Within PBEsol+D3(BJ), the (010) surface of Ga6PAs5 [Cm] (11.9 Å film) is found to have an ionization potential (IP) of 4.98 eV. Within DFT-LDA, Si-site As (As_Si) in tetragonal V5MnSi2 [P-4m2, no. 115] (1 out of 8) (remark: doubtful: the average over energy may be far from the value at the Fermi level itself, and can even change the other way) is found to have a mean density of states in a window of roughly ±0.4 eV centred on E_F of 0.784 states/eV per atom.